First-principles data

At the HSE06+D3 level, VSb2Se7 (space group P-1) shows a maximum local moment m_max of 1.29 Bohr magnetons and a magnetization of 0.00 T. At the r²SCAN level, ordered MgMnGe0.5Si0.5 (space group P4mm) shows a maximum local moment m_max of 3.44 Bohr magnetons, a magnetization of 0.00 T, a magnitude of the spin polarisation of the Fermi-level density of states of 0.00 % and a lowest energy among non-FM spin configurations, referenced to FM of -117 meV per magnetic atom.